Relaxed structures from a DFT study of these cases:
- an O vacancy with added H near the interface of amorphous La2O3 on amorphous SiO2
- an O vacancy near the interface of amorphous La2O3 on amorphous SiO2

They can include metastable forms and reference structures, such as a clean host or a free molecule. Learned potentials proposed many of the starting structures, and made any amorphous part.

A periodic cell (HLa36O123Si35, net moment 1 μB), relaxed in r2SCAN:
195
Lattice="11 0 0 0 11 0 0 0 26.0342" pbc="T T T"
La 4.884 10.462 0.015
Si 1.354 3.897 0.057
O 5.729 8.102 0.247
O 0.922 8.218 0.322
La 1.318 0.857 0.449
O 7.391 10.846 0.53
O 9.949 0.457 0.788
La 8.703 2.989 0.773
O 2.73 3.354 0.807
O 0.114 3.288 0.904
La 10.312 6.46 0.906
O 2.998 10.416 1.046
La 2.789 7.074 1.367
O 6.076 3.296 1.519
O 8.766 4.994 2.173
La 7.229 9.015 2.421
O 5.368 10.589 2.381
O 0.881 6.124 2.584
O 9.513 8.348 2.583
O 8.548 2.035 2.845
La 6.439 5.352 2.764
O 1.249 0.863 2.885
O 4.088 5.782 2.893
La 10.03 0.021 3.254
La 2.7 3.89 3.282
La 6.284 1.582 3.386
O 2.653 8.314 3.385
La 3.141 10.626 3.431
O 3.948 2.183 4.041
O 6.371 7.516 3.983
La 9.623 3.943 4.202
La 0.194 7.603 4.25
O 7.862 10.297 4.321
O 6.901 4.034 4.506
O 0.987 3.694 4.83
O 10.138 1.68 4.966
La 3.98 7.2 4.95
O 0.232 9.856 4.996
O 3.573 4.96 5.546
O 9.958 5.824 5.6
O 6.186 1.402 5.736
La 1.256 1.518 5.687
O 3.011 10.624 5.886
La 7.397 8.509 6.011
La 5.301 3.529 6.188
O 1.797 7.405 6.16
La 8.403 1.032 6.303
La 1.464 5.108 6.765
O 5.248 8.187 6.802
La 1.298 9.507 7.125
O 8.679 3.077 7.46
O 7.351 10.347 7.548
La 4.848 10.643 7.521
O 10.501 0.278 7.721
O 1.499 2.734 7.65
La 8.797 5.604 7.786
O 8.817 7.946 7.769
O 6.27 4.969 8
O 4.963 2.041 8.239
O 10.913 5.129 8.55
O 2.805 10.362 8.634
O 2.938 5.255 8.785
La 10.503 2.696 9.048
La 4.811 6.745 8.998
La 9.127 9.924 9.038
La 6.971 2.921 9.222
La 3.103 2.812 9.386
O 5.146 9.133 9.755
O 8.752 1.311 9.988
O 8.554 4.391 10.012
H 0.502 8.936 9.97
La 1.132 5.893 10.453
O 1.076 3.541 10.711
La 2.98 9.869 10.812
O 6.135 6.571 11.033
O 3.187 7.24 11.014
O 2.673 1.204 11.081
O 8.546 9.789 11.354
O 4.079 3.829 11.544
O 10.122 6.7 11.475
O 6.462 2.444 11.55
La 6.399 8.825 11.614
La 8.145 5.404 11.968
La 8.456 1.15 12.204
Si 5.336 3.223 12.411
O 4.977 10.596 12.368
La 1.925 2.581 12.623
La 10.184 8.651 12.63
La 4.239 6.132 12.725
O 10.943 1.366 12.953
O 1.528 9.546 12.964
O 1.776 5.209 13.107
O 8.869 3.387 13.203
O 5.952 4.498 13.175
O 4.592 2.115 13.405
O 8.178 7.596 13.412
Si 4.739 0.5 13.661
O 5.656 7.742 13.827
Si 0.528 5.64 14.042
O 9.396 10.626 13.99
O 3.283 0.155 14.315
Si 10.53 0.692 14.382
Si 2.024 10.113 14.379
Si 7.077 7.74 14.598
O 6.045 0.351 14.652
Si 9.443 3.433 14.698
O 10.821 4.341 14.742
O 0.83 10.987 15.1
O 9.883 1.954 15.243
O 0.986 6.695 15.216
O 2.534 8.851 15.284
O 7.283 9.127 15.428
O 3.604 6.353 15.469
O 8.299 4.081 15.669
O 7.335 6.565 15.694
Si 2.318 7.36 15.827
Si 6.645 10.513 15.912
O 5.668 4.677 16.243
Si 7.256 5.109 16.36
Si 4.286 5.392 16.646
O 7.75 0.371 16.739
O 5.384 10.226 16.896
O 3.122 4.318 16.996
O 2.212 7.424 17.434
O 1.004 2.856 17.732
O 7.665 5.171 17.945
O 4.553 6.38 17.909
Si 8.287 1.157 18.039
O 9.901 1.328 18.07
O 7.581 2.608 18.17
Si 2.394 3.528 18.206
Si 3.438 7.418 18.493
Si 5.242 9.896 18.462
O 3.442 2.396 18.676
Si 10.774 2.519 18.741
O 4.026 8.885 18.694
O 9.794 3.806 18.919
Si 8.174 3.948 18.876
O 6.631 9.217 18.991
O 4.901 0.257 19.271
O 7.919 0.412 19.421
O 1.94 4.523 19.414
Si 3.811 1.306 19.809
O 2.906 6.9 19.896
Si 7.662 9.947 20.009
O 0.386 2.121 20.197
O 9.097 9.226 20.228
O 2.477 0.517 20.274
O 7.639 4.085 20.397
Si 2.516 5.495 20.567
Si 1.142 0.985 21.081
O 4.446 2.134 21.052
O 3.86 4.775 21.084
O 0.337 8.164 21.207
O 0.108 10.765 21.204
Si 10.29 9.388 21.332
O 6.84 10.087 21.387
O 1.507 5.899 21.777
Si 4.428 3.513 21.89
Si 7.478 3.831 21.978
O 2.862 8.091 22.246
Si 1.347 7.46 22.265
O 5.905 3.874 22.387
O 1.665 1.559 22.503
O 8.037 2.376 22.455
O 8.176 5.016 22.807
O 9.554 9.382 22.76
Si 6.311 10.088 22.88
O 4.755 9.693 23.09
O 3.524 3.332 23.224
O 6.385 0.565 23.535
Si 3.875 8.368 23.453
Si 7.573 1.655 23.846
Si 2.463 2.186 23.773
O 4.917 7.194 23.808
O 0.823 7.757 23.761
O 7.172 9.04 23.757
Si 8.752 8.702 23.959
O 8.982 7.127 24.058
Si 8.313 5.66 24.284
O 8.812 0.838 24.515
O 1.354 2.977 24.674
O 0.959 10.346 24.706
O 3.369 1.31 24.785
O 3.04 8.667 24.825
O 7.006 2.704 24.903
Si 1.33 8.833 24.935
O 6.854 5.917 24.994
O 9.223 4.878 25.312
Si 5.528 6.828 25.297
O 9.189 9.316 25.386
La 4.875 3.519 25.679
Si 8.831 10.849 25.849
O 1.358 5.475 25.919
O 4.529 5.792 26.02

A periodic cell (HLa36O123Si35, charge +2, net moment 1 μB), relaxed in r2SCAN:
195
Lattice="11 0 0 0 11 0 0 0 26.0342" pbc="T T T"
La 4.901 10.509 0.049
O 4.689 5.841 0.262
O 5.814 8.183 0.288
La 1.34 0.929 0.354
O 0.905 8.229 0.351
O 7.418 10.925 0.6
O 2.728 3.442 0.696
O 9.975 0.528 0.792
La 8.712 3.055 0.759
O 0.134 3.406 0.9
La 10.266 6.503 0.868
O 2.979 10.492 1.048
La 2.752 7.082 1.369
O 5.939 3.26 1.508
O 8.657 5.032 2.166
La 7.313 9.062 2.417
O 5.34 10.649 2.422
O 9.566 8.326 2.541
O 0.84 6.116 2.566
La 6.223 5.38 2.682
O 1.343 1.195 2.838
O 8.525 2.101 2.869
La 2.323 3.942 3.091
La 10.131 0.233 3.233
O 3.902 5.688 3.166
La 6.336 1.619 3.316
O 2.57 8.347 3.294
La 3.028 10.612 3.406
O 6.338 7.553 3.886
La 0.236 7.695 4.169
La 9.38 4.176 4.273
O 8.088 10.296 4.33
O 6.808 4.01 4.426
O 3.49 2.585 4.607
O 0.594 10.099 4.82
O 10.197 1.893 4.933
O 0.883 4.106 4.963
La 4.058 7.475 5.022
O 9.347 6.273 5.516
O 6.182 1.35 5.649
La 1.353 1.851 5.586
O 3.463 10.059 5.743
La 7.677 8.329 5.92
La 5.236 3.553 6.127
O 1.687 7.519 6.149
La 8.457 1.059 6.223
O 4.011 5.594 6.451
O 5.566 8.171 6.779
La 1.724 5.275 6.962
La 1.487 9.71 6.971
La 5.089 10.648 7.353
O 8.795 3.083 7.494
O 7.528 10.385 7.493
O 1.681 2.842 7.638
O 10.589 0.311 7.687
La 8.875 5.638 7.883
O 6.489 4.934 8.022
O 8.687 7.908 8.057
O 5.146 2.122 8.195
O 2.971 10.849 8.522
O 0.03 5.109 8.597
La 5.001 6.597 8.641
La 10.626 2.594 8.957
La 9.183 9.951 9.044
La 7.099 2.944 9.226
O 2.972 5.427 9.161
La 3.206 2.517 9.396
O 5.05 8.96 9.723
O 8.864 1.291 10.013
O 8.635 4.521 10.176
La 1.184 5.634 10.559
O 1.159 3.327 10.703
La 3.104 9.924 10.656
O 6.027 6.437 11.134
O 2.825 1.095 11.174
O 8.643 9.68 11.412
O 6.552 2.393 11.531
O 4.129 3.698 11.57
O 2.79 7.475 11.609
La 6.421 8.675 11.556
La 8.519 1.084 12.216
La 8.037 5.233 12.162
H 2.272 7.969 12.278
O 5.064 10.486 12.295
Si 5.389 3.089 12.409
La 2.01 2.464 12.703
O 10.602 6.225 12.664
La 4.305 5.959 12.788
La 10.147 8.706 12.914
O 10.971 1.316 12.986
O 1.505 9.509 12.965
O 1.857 4.944 13.136
O 6 4.347 13.225
O 8.845 3.251 13.271
O 4.688 1.977 13.398
O 8.136 7.547 13.372
Si 4.825 0.361 13.615
Si 0.527 5.56 13.832
O 5.64 7.659 13.832
O 9.466 10.61 14.116
O 3.357 0.053 14.247
Si 2.076 10.059 14.368
Si 10.609 0.701 14.453
O 6.123 0.195 14.597
Si 7.058 7.668 14.602
O 10.711 4.45 14.697
Si 9.451 3.402 14.754
O 0.955 6.779 14.87
O 0.928 10.977 15.111
O 2.581 8.79 15.249
O 10.021 1.974 15.313
O 3.527 6.242 15.38
O 7.32 9.023 15.46
O 7.355 6.446 15.625
O 8.259 3.976 15.707
Si 2.256 7.283 15.697
Si 6.695 10.435 15.921
O 5.611 4.639 16.2
Si 7.207 5.024 16.362
Si 4.215 5.33 16.607
O 7.797 0.334 16.697
O 5.435 10.201 16.905
O 3.066 4.252 16.961
O 2.089 7.299 17.303
O 0.935 2.852 17.725
O 4.457 6.36 17.833
O 7.575 5.109 17.947
Si 8.257 1.099 18.046
O 9.865 1.292 18.109
O 7.53 2.54 18.2
Si 2.341 3.488 18.193
Si 3.315 7.393 18.382
O 3.897 8.871 18.517
Si 5.171 9.843 18.455
O 3.376 2.335 18.639
Si 10.721 2.51 18.751
O 9.725 3.784 18.922
Si 8.105 3.899 18.889
O 6.505 9.121 19.074
O 4.825 0.197 19.274
O 7.849 0.302 19.378
O 1.929 4.495 19.404
Si 3.755 1.276 19.797
O 2.803 6.921 19.813
Si 7.582 9.871 20.036
O 0.353 2.135 20.201
O 2.426 0.498 20.291
O 9.02 9.157 20.29
O 7.57 4.064 20.407
Si 2.492 5.512 20.526
O 4.397 2.158 21.008
O 3.873 4.833 21.027
Si 1.083 0.976 21.072
O 0.338 8.182 21.236
O 0.027 10.773 21.174
Si 10.251 9.376 21.347
O 6.79 10.101 21.424
Si 4.387 3.545 21.832
O 1.504 5.903 21.761
Si 7.426 3.839 21.99
Si 1.348 7.455 22.276
O 2.887 8.042 22.295
O 5.851 3.863 22.415
O 1.6 1.546 22.501
O 7.998 2.389 22.477
O 8.118 5.043 22.808
O 9.565 9.391 22.804
Si 6.298 10.074 22.925
O 3.444 3.393 23.15
O 4.757 9.651 23.189
Si 3.866 8.329 23.528
O 6.376 0.548 23.6
Si 2.415 2.236 23.712
O 0.823 7.755 23.778
O 7.175 9.021 23.781
Si 7.558 1.661 23.866
O 4.87 7.135 23.953
Si 8.757 8.718 23.996
O 8.998 7.141 24.125
Si 8.313 5.671 24.282
O 8.813 0.867 24.534
O 1.292 3.025 24.616
O 3.335 1.389 24.745
O 0.945 10.344 24.724
O 7.001 2.714 24.931
O 3.021 8.658 24.89
O 6.877 5.925 25.044
Si 1.315 8.83 24.953
O 9.238 4.865 25.282
Si 5.588 6.865 25.409
O 9.168 9.351 25.431
La 4.87 3.568 25.577
O 1.363 5.554 25.858
Si 8.841 10.897 25.874
Si 1.334 3.973 25.997

A periodic cell (HLa36O123Si35, charge +2, net moment 1 μB), relaxed in r2SCAN:
195
Lattice="11 0 0 0 11 0 0 0 26.0342" pbc="T T T"
O 4.564 5.77 0.046
Si 1.381 3.855 0.055
O 5.728 8.094 0.272
O 0.924 8.166 0.312
La 1.347 0.813 0.441
O 7.414 10.827 0.541
O 9.966 0.442 0.807
La 8.732 2.942 0.761
O 2.755 3.308 0.805
La 10.381 6.361 0.826
O 0.132 3.31 0.938
O 3.043 10.381 1.07
La 2.834 7.11 1.345
O 6.055 3.274 1.528
O 8.806 4.971 2.171
La 7.266 9.021 2.421
O 5.407 10.6 2.414
O 0.958 6.112 2.547
O 9.556 8.428 2.648
La 6.464 5.343 2.703
O 1.286 0.819 2.915
O 8.566 2.011 2.886
O 4.127 5.792 2.926
La 2.725 3.929 3.231
La 10.064 0.001 3.267
La 6.297 1.607 3.372
O 2.716 8.319 3.4
La 3.198 10.599 3.415
O 6.439 7.495 3.976
O 3.88 2.192 4.145
La 9.639 3.927 4.185
La 0.225 7.573 4.181
O 7.928 10.268 4.398
O 6.875 4.013 4.487
O 1 3.756 4.779
La 4.059 7.17 4.94
O 10.207 1.668 5.021
O 0.314 9.822 5.034
La 1.4 1.567 5.569
O 3.59 4.978 5.614
O 9.96 5.823 5.628
O 6.224 1.361 5.751
La 7.536 8.445 5.98
O 1.814 7.382 6.099
O 3.047 10.691 6.062
La 5.306 3.507 6.167
La 8.431 1.007 6.291
La 1.439 5.132 6.725
O 5.403 8.161 6.796
La 1.369 9.446 7.053
La 5 10.616 7.497
O 1.603 2.74 7.599
O 8.732 3.051 7.553
O 7.423 10.32 7.564
La 8.825 5.596 7.816
O 10.638 0.198 7.882
O 8.899 7.925 7.87
O 6.209 4.934 8.044
O 5.048 1.955 8.282
O 10.937 5.14 8.595
O 3.148 9.268 8.648
O 2.918 5.34 8.855
La 10.623 2.578 8.994
La 4.775 6.824 8.953
La 9.167 9.909 9.103
La 7.029 2.953 9.245
La 3.211 2.897 9.315
O 5.118 9.264 9.763
O 8.847 1.322 10.048
O 8.497 4.585 10.129
La 1.223 5.839 10.449
H 0.293 8.684 10.458
O 1.152 3.515 10.651
O 2.617 1.096 10.807
La 2.907 9.784 10.953
O 6.106 6.651 11.075
O 3.166 7.259 11.141
O 4.129 3.764 11.495
O 8.588 9.735 11.463
O 6.519 2.39 11.557
La 6.406 8.815 11.719
La 8.022 5.336 12.127
La 8.525 1.163 12.248
Si 5.364 3.156 12.382
O 4.846 10.495 12.43
La 1.995 2.499 12.521
O 10.607 6.29 12.608
La 4.219 6.082 12.779
La 10.196 8.761 12.881
O 0.007 1.407 13.033
O 5.971 4.44 13.148
O 1.866 5.016 13.079
O 1.516 9.672 13.066
O 8.838 3.347 13.243
O 4.595 2.056 13.352
O 8.144 7.617 13.401
Si 4.74 0.458 13.705
Si 0.534 5.623 13.776
O 5.647 7.722 13.862
O 9.482 10.682 14.092
O 3.311 0.2 14.436
Si 10.6 0.781 14.489
Si 2.047 10.172 14.505
O 6.099 0.317 14.606
Si 7.068 7.735 14.634
Si 9.445 3.495 14.729
O 10.72 4.522 14.656
O 0.955 6.85 14.821
O 0.868 0.053 15.231
O 9.964 2.058 15.31
O 2.545 8.865 15.334
O 3.5 6.295 15.375
O 7.312 9.127 15.432
O 8.261 4.088 15.678
O 7.351 6.554 15.699
Si 2.228 7.332 15.709
Si 6.679 10.523 15.919
O 5.617 4.7 16.163
Si 7.204 5.1 16.375
Si 4.207 5.36 16.578
O 7.797 0.397 16.691
O 3.079 4.256 16.932
O 5.418 10.268 16.892
O 2.065 7.29 17.317
O 0.939 2.864 17.735
O 4.454 6.374 17.813
O 7.568 5.14 17.961
Si 8.26 1.136 18.053
O 9.867 1.317 18.131
O 7.536 2.577 18.191
Si 2.36 3.493 18.172
Si 3.312 7.397 18.376
Si 5.161 9.861 18.434
O 3.893 8.879 18.477
O 3.389 2.334 18.616
Si 10.728 2.536 18.77
O 9.73 3.814 18.927
Si 8.109 3.927 18.895
O 6.508 9.137 19.022
O 4.811 0.19 19.285
O 7.826 0.326 19.37
O 1.969 4.504 19.383
Si 3.739 1.278 19.788
O 2.849 6.915 19.818
Si 7.585 9.874 19.997
O 0.351 2.162 20.227
O 9.033 9.175 20.224
O 2.4 0.508 20.266
O 7.569 4.06 20.413
Si 2.509 5.507 20.526
O 4.372 2.148 21.008
Si 1.075 0.982 21.082
O 3.855 4.813 21.09
O 0.346 8.196 21.184
O 0.007 10.787 21.175
Si 10.247 9.376 21.307
O 6.805 10.051 21.397
O 1.488 5.908 21.728
Si 4.376 3.512 21.869
Si 7.425 3.807 21.994
Si 1.343 7.461 22.231
O 2.878 8.056 22.246
O 5.853 3.819 22.42
O 1.617 1.505 22.52
O 8.014 2.361 22.471
O 8.116 5.005 22.817
O 9.544 9.335 22.754
Si 6.316 10.039 22.899
O 3.464 3.316 23.201
O 4.762 9.653 23.151
Si 3.878 8.319 23.466
O 6.408 0.51 23.573
O 0.818 7.742 23.736
Si 2.442 2.143 23.759
O 4.918 7.145 23.841
O 7.178 8.982 23.769
Si 7.58 1.625 23.859
Si 8.763 8.662 23.966
O 9.005 7.087 24.112
Si 8.308 5.625 24.292
O 8.837 0.838 24.536
O 1.338 2.908 24.701
O 0.969 10.314 24.733
O 3.375 1.283 24.769
O 3.034 8.617 24.838
O 7.008 2.662 24.931
Si 1.328 8.792 24.922
O 6.873 5.895 25.05
O 9.227 4.808 25.292
Si 5.544 6.809 25.327
O 9.206 9.299 25.386
La 4.883 3.505 25.625
O 1.41 5.432 25.889
Si 8.856 10.828 25.852
La 4.919 10.453 26.02

A periodic cell (HLa36O123Si35, charge +2, net moment 1 μB), relaxed in r2SCAN:
195
Lattice="11 0 0 0 11 0 0 0 26.0342" pbc="T T T"
Si 1.356 3.869 0.076
O 4.565 5.777 0.055
O 5.752 8.09 0.281
O 0.914 8.18 0.319
La 1.341 0.819 0.394
O 7.41 10.82 0.554
La 8.716 2.974 0.735
O 9.961 0.452 0.778
O 2.737 3.332 0.819
O 0.114 3.281 0.939
La 10.318 6.424 0.851
O 3.048 10.411 1.036
La 2.794 7.058 1.35
O 6.021 3.291 1.519
O 8.764 4.989 2.152
O 5.409 10.579 2.42
La 7.26 9.02 2.451
O 0.864 6.099 2.602
O 9.568 8.394 2.637
La 6.415 5.367 2.691
O 8.555 2.01 2.839
O 1.25 0.827 2.864
O 4.069 5.782 2.934
La 10.038 0.07 3.206
La 6.266 1.637 3.348
La 2.711 3.87 3.271
O 2.629 8.296 3.388
La 3.17 10.602 3.378
O 6.372 7.525 3.994
O 3.863 2.112 4.122
La 9.636 3.942 4.162
La 0.224 7.569 4.196
O 7.994 10.214 4.447
O 6.845 4.056 4.459
O 0.987 3.696 4.807
O 10.143 1.654 4.984
La 3.978 7.18 4.958
O 0.497 9.986 5.012
La 1.301 1.498 5.641
O 3.582 4.948 5.597
O 9.97 5.796 5.61
O 6.267 1.448 5.68
O 2.841 10.495 5.899
La 7.434 8.448 6.019
La 5.332 3.52 6.189
O 1.769 7.351 6.151
La 8.402 0.997 6.317
La 1.463 5.07 6.75
O 5.267 8.161 6.855
La 1.221 9.365 7.254
O 8.734 3.059 7.55
O 7.33 10.3 7.577
O 1.535 2.677 7.657
La 4.904 10.481 7.693
O 10.515 0.144 7.795
La 8.853 5.589 7.803
O 8.916 7.942 7.792
O 6.298 4.958 8.034
O 5.055 1.95 8.277
O 10.96 5.135 8.61
O 2.809 10.03 8.689
O 2.961 5.246 8.852
La 4.873 6.715 9.036
La 10.57 2.637 9.07
La 9.073 9.909 9.107
La 7.027 2.938 9.259
La 3.179 2.777 9.368
O 5.251 9.144 9.778
O 8.8 1.297 10.049
O 8.57 4.515 10.126
H 0.284 8.598 10.333
La 1.289 5.804 10.462
O 1.152 3.484 10.694
La 3.015 9.803 10.92
O 2.723 1.136 11.01
O 6.173 6.556 11.094
O 3.231 7.222 11.063
O 4.152 3.788 11.506
O 8.633 9.73 11.474
O 6.542 2.426 11.572
La 6.448 8.793 11.699
La 8.058 5.304 12.129
La 8.507 1.133 12.273
Si 5.38 3.179 12.4
O 4.986 10.549 12.396
La 2.009 2.512 12.618
O 10.636 6.276 12.6
La 4.259 6.084 12.788
La 10.231 8.744 12.868
O 10.989 1.393 13.008
O 1.544 9.635 13.033
O 1.906 5.043 13.084
O 5.989 4.454 13.181
O 8.841 3.318 13.26
O 4.63 2.082 13.384
O 8.191 7.587 13.42
Si 4.801 0.476 13.685
Si 0.558 5.621 13.774
O 5.678 7.707 13.863
O 9.507 10.654 14.107
O 3.362 0.162 14.375
Si 10.62 0.766 14.473
Si 2.084 10.154 14.46
O 6.14 0.344 14.62
O 10.759 4.49 14.631
Si 7.099 7.727 14.634
Si 9.469 3.478 14.734
O 0.962 6.842 14.831
O 0.923 0.065 15.182
O 9.996 2.041 15.311
O 2.567 8.856 15.313
O 3.517 6.291 15.378
O 7.325 9.127 15.425
O 8.301 4.096 15.688
O 7.37 6.559 15.718
Si 2.243 7.329 15.704
Si 6.704 10.523 15.92
O 5.64 4.699 16.171
Si 7.228 5.1 16.378
Si 4.226 5.358 16.58
O 7.825 0.381 16.705
O 3.099 4.249 16.925
O 5.435 10.277 16.889
O 2.077 7.299 17.311
O 0.947 2.871 17.727
O 4.46 6.369 17.821
O 7.584 5.14 17.966
Si 8.277 1.133 18.06
O 9.884 1.315 18.139
O 7.553 2.575 18.186
Si 2.37 3.496 18.164
Si 3.322 7.402 18.371
Si 5.174 9.868 18.428
O 3.908 8.883 18.469
O 3.389 2.332 18.618
Si 10.742 2.54 18.768
O 9.743 3.815 18.932
Si 8.121 3.925 18.895
O 6.52 9.146 19.019
O 4.817 0.194 19.285
O 7.839 0.336 19.385
O 1.977 4.515 19.369
Si 3.747 1.28 19.791
O 2.845 6.931 19.814
Si 7.59 9.881 20.001
O 0.371 2.17 20.222
O 9.036 9.179 20.233
O 2.415 0.51 20.287
O 7.572 4.057 20.41
Si 2.513 5.518 20.512
O 4.381 2.16 21.005
Si 1.082 0.99 21.085
O 3.866 4.83 21.067
O 0.345 8.2 21.196
O 0.013 10.794 21.173
Si 10.251 9.386 21.312
O 6.797 10.054 21.396
O 1.489 5.905 21.718
Si 4.379 3.531 21.855
Si 7.424 3.809 21.989
Si 1.341 7.453 22.234
O 2.877 8.046 22.253
O 5.853 3.835 22.417
O 1.602 1.529 22.526
O 8.001 2.359 22.466
O 8.123 5 22.814
O 9.546 9.356 22.759
Si 6.3 10.048 22.894
O 3.452 3.352 23.181
O 4.75 9.652 23.154
Si 3.875 8.313 23.473
O 6.376 0.522 23.566
Si 2.432 2.187 23.75
O 0.819 7.72 23.744
O 4.925 7.147 23.849
O 7.171 9.007 23.774
Si 7.557 1.627 23.85
Si 8.755 8.675 23.959
O 8.988 7.1 24.086
Si 8.309 5.634 24.283
O 8.808 0.826 24.523
O 1.336 2.956 24.698
O 0.972 10.301 24.707
O 3.365 1.325 24.759
O 3.033 8.599 24.847
O 6.992 2.666 24.925
Si 1.327 8.781 24.922
O 6.875 5.891 25.048
O 9.239 4.835 25.288
Si 5.551 6.81 25.334
O 9.199 9.296 25.387
La 4.858 3.507 25.617
Si 8.84 10.828 25.844
O 1.369 5.452 25.946
La 4.933 10.44 26.017

A periodic cell (HLa36O123Si35, net moment 1 μB), relaxed in r2SCAN:
195
Lattice="11 0 0 0 11 0 0 0 26.0342" pbc="T T T"
O 4.537 5.763 -0.001
La 4.898 10.44 0.035
Si 1.349 3.879 0.09
O 5.719 8.087 0.257
O 0.929 8.19 0.338
La 1.333 0.843 0.469
O 7.404 10.827 0.552
O 9.968 0.421 0.798
La 8.713 2.968 0.774
O 2.729 3.327 0.826
O 0.115 3.277 0.948
La 10.315 6.439 0.939
O 3.017 10.416 1.066
La 2.792 7.023 1.389
O 6.076 3.246 1.531
O 8.772 4.962 2.186
La 7.245 8.967 2.408
O 5.388 10.537 2.405
O 0.881 6.095 2.616
O 9.528 8.305 2.608
O 8.597 2.002 2.839
La 6.454 5.295 2.779
O 1.29 0.858 2.92
O 4.095 5.728 2.914
La 2.748 3.809 3.306
La 10.053 10.984 3.273
La 6.355 1.51 3.422
O 2.677 8.271 3.403
La 3.162 10.577 3.459
O 6.39 7.475 3.972
O 4.034 2.147 4.098
La 9.667 3.873 4.2
La 0.217 7.561 4.285
O 7.886 10.263 4.316
O 6.948 3.996 4.524
O 1.032 3.607 4.84
O 10.137 1.618 5.01
La 4.001 7.143 4.969
O 0.293 9.835 4.99
O 3.606 4.903 5.58
O 10.061 5.703 5.642
La 1.282 1.441 5.709
O 6.305 1.366 5.766
O 3.035 10.595 5.926
La 7.431 8.485 5.974
La 5.349 3.463 6.184
O 1.823 7.337 6.164
La 8.482 0.951 6.426
La 1.479 5.04 6.761
O 5.281 8.139 6.811
La 1.29 9.436 7.159
O 8.776 3.044 7.54
O 9.041 7.95 7.559
O 7.376 10.23 7.604
La 4.881 10.554 7.571
O 1.526 2.669 7.68
O 10.543 0.145 7.786
La 8.892 5.605 7.801
O 6.342 4.96 8.017
O 5.048 1.998 8.252
O 10.979 5.138 8.608
O 2.839 10.203 8.666
O 2.964 5.222 8.832
La 4.855 6.721 9.015
La 10.572 2.622 9.112
La 9.117 9.706 9.11
La 7.034 2.954 9.224
La 3.175 2.753 9.387
O 5.221 9.077 9.769
O 8.8 1.262 10.059
O 8.628 4.45 10.093
H 0.524 8.741 10.12
La 1.299 5.813 10.452
O 1.164 3.497 10.707
O 8.76 8.049 10.879
La 3.039 9.809 10.858
O 3.186 7.209 11.023
O 2.753 1.16 11.053
O 6.071 6.524 11.074
O 6.486 2.475 11.513
O 4.117 3.837 11.517
La 6.528 8.792 11.595
La 8.125 5.555 11.959
La 8.48 1.352 12.252
Si 5.372 3.248 12.385
O 5.027 10.567 12.369
La 2.04 2.543 12.641
O 10.691 6.263 12.627
La 10.166 8.69 12.623
La 4.285 6.136 12.76
O 10.974 1.481 12.934
O 1.515 9.607 12.953
O 1.949 5.045 13.148
O 8.832 3.533 13.215
O 6.002 4.509 13.159
O 4.646 2.12 13.369
Si 4.778 0.502 13.632
O 8.269 7.657 13.575
Si 0.595 5.623 13.817
O 5.725 7.756 13.828
O 9.462 10.679 13.911
O 3.298 0.201 14.267
Si 10.562 0.777 14.345
Si 2.031 10.168 14.363
O 6.05 0.383 14.661
Si 9.448 3.553 14.696
O 10.793 4.493 14.685
Si 7.099 7.787 14.679
O 0.986 6.832 14.887
O 0.858 0.08 15.079
O 9.879 2.04 15.187
O 2.544 8.909 15.274
O 3.557 6.361 15.41
O 7.257 9.172 15.514
O 8.308 4.147 15.713
Si 2.261 7.385 15.704
O 7.295 6.616 15.788
Si 6.633 10.577 15.943
O 5.633 4.705 16.22
Si 7.221 5.139 16.396
Si 4.236 5.409 16.602
O 7.77 0.44 16.711
O 5.381 10.345 16.946
O 3.088 4.318 16.96
O 2.104 7.386 17.318
O 0.954 2.902 17.741
O 4.469 6.41 17.857
Si 8.265 1.179 18.049
O 7.581 5.178 17.992
O 9.875 1.367 18.101
O 7.541 2.616 18.207
Si 2.374 3.531 18.181
Si 3.326 7.441 18.396
Si 5.168 9.913 18.478
O 3.399 2.361 18.614
O 3.916 8.915 18.561
Si 10.734 2.571 18.764
O 9.743 3.85 18.937
Si 8.12 3.962 18.91
O 6.527 9.195 19.046
O 4.826 0.235 19.348
O 7.868 0.378 19.386
O 1.977 4.51 19.419
Si 3.743 1.326 19.809
O 2.81 6.944 19.817
Si 7.604 9.933 20.015
O 0.34 2.183 20.225
O 9.043 9.213 20.241
O 2.403 0.554 20.281
O 7.588 4.079 20.432
Si 2.502 5.542 20.543
O 4.357 2.215 21.019
Si 1.075 1.023 21.096
O 3.862 4.881 21.113
O 0.331 8.217 21.21
O 0.023 10.814 21.189
Si 10.249 9.412 21.331
O 6.829 10.127 21.413
O 1.469 5.928 21.74
Si 4.372 3.572 21.892
Si 7.431 3.809 22.009
O 2.861 8.07 22.247
Si 1.329 7.479 22.258
O 5.858 3.86 22.422
O 1.606 1.565 22.527
O 7.989 2.344 22.463
O 8.151 4.978 22.837
O 9.538 9.39 22.771
Si 6.298 10.074 22.902
O 4.746 9.669 23.102
O 3.451 3.373 23.211
Si 3.868 8.343 23.463
O 6.368 0.535 23.596
Si 2.428 2.201 23.777
O 4.911 7.168 23.821
O 0.815 7.758 23.761
O 7.162 9.011 23.758
Si 7.56 1.631 23.869
O 8.984 7.109 24.034
Si 8.745 8.683 23.959
Si 8.316 5.647 24.299
O 8.81 0.824 24.533
O 1.323 2.967 24.707
O 0.964 10.329 24.735
O 3.362 1.332 24.771
O 3.037 8.643 24.835
O 7.009 2.695 24.918
O 6.867 5.919 25.021
Si 1.33 8.813 24.952
O 9.233 4.873 25.327
Si 5.526 6.809 25.31
O 9.178 9.289 25.392
La 4.872 3.485 25.69
O 1.363 5.457 25.95
Si 8.841 10.826 25.861
